Computed values

crystal; case; method; remark; segregation energy relative to a substitutional site in bulk Cu (negative = favorable segregation) [eV]
sigma-5 (310)[001] symmetric tilt grain boundary in fcc Cu with Mg impurity; solute at the Cu site with the most free volume, 1 atom per 0.81 nm²; r2SCAN meta-GGA; this method missed its lab check; -0.93